Task: estimate the HSE06 result for AgCuBa2As2 (Amm2).
Answer: theoretical band gap 0.45 eV

Q: What does HSE06 give for the (110) surface plane of ordered Sn0.25Si0.25Ge0.5 (Imm2) (11.8 Å film, hydrogen-capped)?
A: The theoretical band gap is 1.54 eV.